Simulation summary

When the reaction Cu(cyclo[CH2CH2CHCHCH2CHCHCH])(hfac)* → Cu(hfac)* + cyclo[CH2CH2CHCHCH2CHCHCH]* on Al/Cu-terminated θ-CuAl2(101) (hfac: hexafluoroacetylacetonate) is calculated with rev-vdW-DF2, the breaking Cu-C bond distance at the TS is 3.91 angstrom, the imaginary frequency of the transition state (magnitude, rigid slab) is 11 cm^-1, the transition-state net Bader charge of the adsorbate is -2.98 e and the E_ZPE(TS) − E_ZPE(IS) is -0.02 eV.